First-principles data

At the HSE06 on r2SCAN geometries level, a Ga atom (bonded to 4 O at 1.80 to 1.85 Å) in low-density amorphous InGaZnO$_{4}$ (5.53 g/cm³) (defect-free, quenched sample 7) (remark: such values missed their lab check; a learned potential made the glass) shows a ⁷¹Ga quadrupolar coupling constant C_Q of 15.7 MHz.